{"formula": "ceria (cerium(IV) oxide)", "sg": "Fm-3m, no. 225", "case": "interstitial Ni atom", "xc": "r2SCAN with HSE06 band edges", "remark": "a lower state may be missing; less sure for a partly filled d or f shell; r2SCAN misplaces the host's 4f levels; the host's gap may be too narrow", "transition level above valence band (+3/+2) [eV]": 0.87, "transition level below conduction band (+3/+2) [eV]": 2.76, "transition level above valence band (+2/+1) [eV]": 2.14, "transition level below conduction band (+2/+1) [eV]": 1.49}
{"formula": "ordered In0.125Al0.875N", "sg": "Cm, no. 8", "case": "Ir substituting for In, ordered alloy", "xc": "hybrid DFT (HSE06)", "remark": "spin-orbit coupling matters here, and is left out; less sure for a partly filled d or f shell; the host's gap may be too narrow", "transition level above valence band (-1/-2) [eV]": 4.13, "transition level below conduction band (-1/-2) [eV]": 0.41}
{"formula": "ordered In0.5Al0.5P", "sg": "P-4m2, no. 115", "case": "Nb substituting for Al", "xc": "hybrid DFT (HSE06)", "remark": "less sure for a partly filled d or f shell; a charge may not be stable", "transition level above valence band (+2/+1) [eV]": 0.19, "transition level below conduction band (+2/+1) [eV]": 2.07}
{"formula": "Y3Al5O12 garnet", "case": "Sc substituting for Y", "xc": "r2SCAN with HSE06 band edges + a polaron self-interaction correction", "remark": "less sure for a partly filled d or f shell; the host's gap may be too narrow", "transition level above valence band (+1/0) [eV]": 0.93, "transition level below conduction band (+1/0) [eV]": 5.33}
{"formula": "Al3YN4", "sg": "Cm, no. 8", "case": "Ba substituting for Y, ordered alloy", "xc": "DD-RSH-CAM", "remark": "this method missed its lab check", "transition level above valence band (+1/0) [eV]": 1.47, "transition level below conduction band (+1/0) [eV]": 2.79, "transition level above valence band (0/-1) [eV]": 1.91, "transition level below conduction band (0/-1) [eV]": 2.35}
{"formula": "monoclinic zirconium oxide", "case": "pair made of Ga substituting for Zr and Nb substituting for Zr, global-minimum configuration found for each charge state", "xc": "DD-r2SCAN", "remark": "its two charges lie on unlike sites or axes; not checked against measurements", "transition level above valence band (0/-1) [eV]": 4.47, "pressure coefficient of the transition level's height above the valence band (0/-1) [meV/GPa]": 20, "pressure coefficient of the transition level's depth below the conduction band (0/-1) [meV/GPa]": -18}
{"formula": "C", "sg": "Fd-3m", "case": "Al on C's site next to Ge on C's site, in its lowest form at each charge", "xc": "DD-r2SCAN", "remark": "the pair may not be bound", "transition level above valence band (0/-1) [eV]": 3.29, "pressure coefficient of the transition level's height above the valence band (0/-1) [meV/GPa]": 10, "pressure coefficient of the transition level's depth below the conduction band (0/-1) [meV/GPa]": -5}
{"formula": "ordered Ga0.875Al0.125As", "sg": "F-43m, no. 216", "case": "Re substituting for Al, ordered alloy", "xc": "DD-RSH-CAM", "remark": "spin-orbit coupling matters here, and is left out; less sure for a partly filled d or f shell", "transition level above valence band (+1/0) [eV]": 0.33, "transition level below conduction band (+1/0) [eV]": 1.38}
{"formula": "wurtzite beryllia", "case": "Au substituting for Be", "xc": "DD-RSH-CAM", "remark": "spin-orbit coupling matters here, and is left out; less sure for a partly filled d or f shell; the carriers may be the host's own; a charge may not be stable; the host's gap may be too wide; this method missed its lab check", "transition level above valence band (+3/+2) [eV]": 0.55, "transition level below conduction band (+3/+2) [eV]": 11.11}
{"formula": "HfSiO4", "sg": "I41/amd", "case": "P on Si's site next to Ti on Hf's site, in its lowest form at each charge", "xc": "DFT (r2SCAN)", "remark": "not checked against measurements", "transition level above valence band (0/-1) [eV]": 5.04, "pressure coefficient of the transition level's height above the valence band (0/-1) [meV/GPa]": 37, "pressure coefficient of the transition level's depth below the conduction band (0/-1) [meV/GPa]": -12}
{"formula": "rock-salt PbSe", "sg": "Fm-3m", "case": "P on Se's site", "xc": "HSE06 + a hydrogenic model with r2SCAN's band mass", "remark": "spin-orbit coupling matters here, and is left out; this method missed its lab check", "transition level above valence band (0/-1) [eV]": 0.00, "transition level below conduction band (0/-1) [eV]": 0.72}
{"formula": "rhombohedral LN", "sg": "R3c, no. 161", "case": "Re substituting for Nb", "xc": "DD-RSH-CAM", "remark": "spin-orbit coupling matters here, and is left out; less sure for a partly filled d or f shell; the carriers may be the host's own; a charge may not be stable", "transition level above valence band (-1/-3) [eV]": 5.41, "transition level below conduction band (-1/-3) [eV]": 0.78, "transition level above valence band (-3/-4) [eV]": 5.64, "transition level below conduction band (-3/-4) [eV]": 0.56}
{"formula": "fluorite calcium difluoride", "case": "interstitial Pd atom", "xc": "r2SCAN with HSE06 band edges", "remark": "a lower state may be missing; less sure for a partly filled d or f shell; an unsure finite-size correction; the host's gap may be too narrow", "transition level above valence band (+2/+1) [eV]": 3.12, "transition level below conduction band (+2/+1) [eV]": 6.32}
{"formula": "ordered Mg0.25Zn0.75Se", "sg": "P-43m, no. 215", "case": "Li substituting for Mg, ordered alloy", "xc": "DD-RSH-CAM", "remark": "a lower state may be missing; this method missed its lab check", "transition level above valence band (+1/-1) [eV]": 0.58, "transition level below conduction band (+1/-1) [eV]": 2.79}
{"formula": "wurtzite GaN", "sg": "P63mc", "case": "Cd on Ga's site next to a vacancy of Ga, net spin 2 μB at charge +2 and 1 μB at charge +1", "xc": "hybrid DFT (HSE06)", "remark": "the same atoms are lower as another defect", "transition level above valence band (+2/+1) [eV]": 0.51, "transition level below conduction band (+2/+1) [eV]": 2.70}
{"formula": "HfZrO4", "sg": "Pc", "case": "F on O's site next to La on Hf's site, an ordered alloy, in its lowest form at each charge", "xc": "DFT (r2SCAN)", "remark": "its two charges lie on unlike sites or axes; not checked against measurements", "transition level above valence band (0/-1) [eV]": 4.43, "pressure coefficient of the transition level's height above the valence band (0/-1) [meV/GPa]": 17, "pressure coefficient of the transition level's depth below the conduction band (0/-1) [meV/GPa]": -4}
{"formula": "silicon carbodiimide nitride", "sg": "Aea2, no. 41", "case": "Li substituting for Si", "xc": "r2SCAN with HSE06 band edges + a polaron self-interaction correction", "remark": "an unsure finite-size correction; the host's gap may be too narrow", "transition level above valence band (-2/-3) [eV]": 3.41, "transition level below conduction band (-2/-3) [eV]": 2.36}
{"formula": "InAl3As4", "sg": "P-43m", "case": "C on Al's site, an ordered alloy", "xc": "DD-RSH-CAM", "remark": "a charge may not be stable; this method missed its lab check", "transition level above valence band (-1/-2) [eV]": 2.17, "transition level below conduction band (-1/-2) [eV]": 0.09}
{"formula": "ordered Sc0.125Al0.875N", "sg": "Cm, no. 8", "case": "Ca substituting for Sc, ordered alloy", "xc": "r2SCAN with HSE06 band edges + a polaron self-interaction correction", "remark": "the host's gap may be too narrow; this method missed its lab check", "transition level above valence band (0/-1) [eV]": 1.70, "transition level below conduction band (0/-1) [eV]": 3.64}
{"formula": "Al7BN8", "sg": "Cm, no. 8", "case": "interstitial Au atom, ordered alloy", "xc": "hybrid DFT (HSE06)", "remark": "a lower state may be missing; spin-orbit coupling matters here, and is left out; less sure for a partly filled d or f shell; the host's gap may be too narrow; this method missed its lab check", "transition level above valence band (+1/-1) [eV]": 3.70, "transition level below conduction band (+1/-1) [eV]": 1.34}
{"formula": "bixbyite indium sesquioxide", "sg": "Ia-3, no. 206", "case": "Mg substituting for In, 6-coordinate In site, mean In–O bond length 2.19 Å, spin-only moments 1 μB (charge 0) and 0 μB (charge -1), charge -1 in a higher-lying local minimum", "xc": "DFT (r2SCAN)", "remark": "the same atoms are lower as another defect; this method missed its lab check", "transition level above valence band (0/-1) [eV]": 0.28, "transition level below conduction band (0/-1) [eV]": 1.39}
{"formula": "ordered Mg0.5Zn0.5O", "sg": "Pmc21, no. 26", "case": "N substituting for O, ordered alloy, lattice site 2a, coordination shell Mg ×2, Zn ×2 at avg. 1.98 Å", "xc": "G0W0@r2SCAN + r2SCAN relaxation energies", "remark": "the host's gap may be too narrow; not converged with the cell's size; not checked against measurements", "transition level above valence band (0/-1) [eV]": 2.86}
{"formula": "β-Ga2O3", "sg": "C2/m", "case": "Co on Ga's site, on the Ga site with 6 O neighbours at a mean 2.00 Å, net spin 0 μB at charge 0 and 1 μB at charge -1, in a metastable form at charge -1", "xc": "hybrid DFT (HSE06)", "remark": "the spin is unsure; a lower electronic state was found", "transition level above valence band (0/-1) [eV]": 3.33, "transition level below conduction band (0/-1) [eV]": 0.88}
{"formula": "germanium", "case": "Ir on a lattice site, global-minimum configuration found for each charge state", "xc": "DFT (r2SCAN)", "remark": "the spin is unsure; one charge would lose its carrier to a band", "transition level above valence band (0/-1) [eV]": 0.44, "pressure coefficient of the transition level's height above the valence band (0/-1) [meV/GPa]": 2, "pressure coefficient of the transition level's depth below the conduction band (0/-1) [meV/GPa]": 45}
{"formula": "α-quartz SiO2", "sg": "P3221", "case": "Ge on Si's site next to S on O's site, in its lowest form at each charge", "xc": "hybrid DFT (HSE06)", "remark": "not checked against measurements", "transition level above valence band (+1/0) [eV]": 1.28, "pressure coefficient of the transition level's height above the valence band (+1/0) [meV/GPa]": 70, "pressure coefficient of the transition level's depth below the conduction band (+1/0) [meV/GPa]": 35}
{"formula": "rhombohedral LaAlO3", "sg": "R-3c", "case": "N on O's site next to a vacancy of Al, in its lowest form at each charge", "xc": "DD-r2SCAN", "remark": "the pair may not be bound; not checked against measurements", "transition level above valence band (+1/-3) [eV]": 2.98}
{"formula": "adsorbed F atom on suspended monolayer GeSe with the puckered, black-phosphorus-like structure", "xc": "r2SCAN+rVV10", "remark": "such values missed their lab check", "transition level above valence band (+1/-1) [eV]": 0.52, "transition level below conduction band (+1/-1) [eV]": 1.09, "transition level relative to the vacuum level (+1/-1) [eV]": -4.47}
{"formula": "aluminium nitride", "case": "pair made of Ge substituting for Al and Li substituting for Al, global-minimum configuration found for each charge state", "xc": "DFT (r2SCAN)", "remark": "not checked against measurements", "transition level above valence band (0/-1) [eV]": 0.90, "pressure coefficient of the transition level's height above the valence band (0/-1) [meV/GPa]": -1, "pressure coefficient of the transition level's depth below the conduction band (0/-1) [meV/GPa]": 43}
{"formula": "an extra Au atom in organosilicate glass (SiCOH) with one methyl group to each Si", "case": "mean over cells' lowest sites", "xc": "DFT (r2SCAN)", "remark": "not checked against measurements; the glass is a bond-switching model", "transition level above valence band (+1/0) [eV]": 2.46, "transition level above valence band (0/-1) [eV]": 3.22}
{"formula": "m-hafnium dioxide", "case": "pair made of Ta substituting for Hf and an interstitial H atom, global-minimum configuration found for each charge state", "xc": "DD-r2SCAN", "remark": "not checked against measurements", "transition level above valence band (0/-1) [eV]": 5.44, "pressure coefficient of the transition level's height above the valence band (0/-1) [meV/GPa]": 26, "pressure coefficient of the transition level's depth below the conduction band (0/-1) [meV/GPa]": -18}
{"formula": "rhombohedral barium titanium oxide", "case": "Au substituting for Ba", "xc": "r2SCAN with HSE06 band edges", "remark": "spin-orbit coupling matters here, and is left out; less sure for a partly filled d or f shell; the host's gap is unsure; this method missed its lab check", "transition level above valence band (+1/-1) [eV]": 1.91, "transition level below conduction band (+1/-1) [eV]": 2.05}
{"formula": "ordered ZnSe0.25S0.75", "sg": "P-43m, no. 215", "case": "Pt substituting for Zn, ordered alloy", "xc": "DD-RSH-CAM", "remark": "spin-orbit coupling matters here, and is left out; less sure for a partly filled d or f shell", "transition level above valence band (+1/0) [eV]": 0.98, "transition level below conduction band (+1/0) [eV]": 2.73, "transition level above valence band (0/-1) [eV]": 2.16, "transition level below conduction band (0/-1) [eV]": 1.55, "transition level above valence band (-1/-2) [eV]": 3.24, "transition level below conduction band (-1/-2) [eV]": 0.47}